Simulation summary

- MgRh4ZnZr2 (R-3m): DFT (r2SCAN) NN Zr–Rh separation 2.69 Å, NN Rh–Zn separation 2.73 Å, NN Mg–Rh separation 2.74 Å
- Ag5F8Li (C2): DFT (r2SCAN) mean atomic volume 13.2 Å³ per atom